DFT results

## gallium zinc oxide (amorphous, 1 Ga per 2 Zn), Zn atom (bonded to 3 O and 1 H; to 4 O without the defect; 1.76 Å from the defect) at an O vacancy holding one H (charge +1; as H on metal; the missing O was bonded to 1 Ga and 2 Zn; nearest metals Ga at 1.7 Å, Zn at 1.9 Å, Zn at 3.3 Å, Zn at 3.3 Å and Ga at 3.3 Å)
r2SCAN results
remark: such values missed their lab check; a learned potential made the glass
⁶⁷Zn quadrupole coupling constant (C_Q): 15.8 MHz
ηQ: 0.86

## 4H-silicon carbide, Be incorporated on the Si sublattice complexed with vanadium incorporated on the Si sublattice, 4H polytype, charge 0, spin 1/2, on the hexagonal site of Si and the quasi-cubic site of Si, about C1 symmetry, nucleus: Si with 4 C at 1.86 to 1.90 Å, 1.86 Å from the atom with the most spin, the 3rd highest in isotropic coupling's size of 3 such
HSE06 results
remark: the isotropic part lacks core polarization
weakest principal silicon-29 hyperfine coupling: 23.9 MHz
intermediate-magnitude principal value of the ²⁹Si hyperfine tensor: 24.1 MHz
largest-magnitude principal value of the ²⁹Si hyperfine tensor: 25.5 MHz